Simulation summary

* low-density non-crystalline InGaZnO4 (mass density 5.24 g/cm³), O atom (bonded to 1 In, 1 Ga and 1 Zn at 1.82 to 2.17 Å), defect-free quenched configuration #1: HSE06 on r2SCAN geometries (remark: such values missed their lab check; a learned potential made the glass) ¹⁷O NMR quadrupolar coupling parameter C_Q 5.03 MHz